Computed values

When the splitting of N₂H₄* into 2 NH₂* on the ruthenium (101̄5) facet bearing an acetylacetonate (acac) adlayer of 1.8 ligands per nm² (1.69 nm² cell, acac: acetylacetonate) is calculated with r²SCAN+rVV10//rev-vdW-DF2 (remark: the same calculation in rev-vdW-DF2 missed its lab check on clean surfaces' barriers), the transition-state energy relative to the adsorbed reactant is 0.53 eV and the reverse barrier referenced to the products adsorbed separately is 2.82 eV.